First-principles data

We ran HSE06+D3 on orthorhombic F₂GeO (No. 33) (remark: relaxed again to an a axis 9% shorter than its try's) and found that its maximum phonon frequency ω_max at Γ (HSE06, no NAC) is 1003 cm^-1, its HSE06 IR intensity ratio I_max/ΣI is 34 %, its HSE06 integrated intensity of the strongest infrared band is 409 km/mol per formula unit, its volume-normalised total infrared band strength at the HSE06 level is 19.83 km/mol per Å³ and its position of the strongest IR peak (HSE06) is 916 cm^-1.
When trigonal As₂Ba₂BrLa (No. 164) is calculated with HSE06 hybrid DFT, the maximum phonon frequency ω_max at Γ (HSE06, no NAC) is 173 cm^-1, the HSE06 integrated intensity of the strongest infrared band is 1235 km/mol per formula unit, the volume-normalised total infrared band strength at the HSE06 level is 8.03 km/mol per Å³, the HSE06 IR intensity ratio I_max/ΣI is 73 % and the position of the strongest IR peak (HSE06) is 119 cm^-1.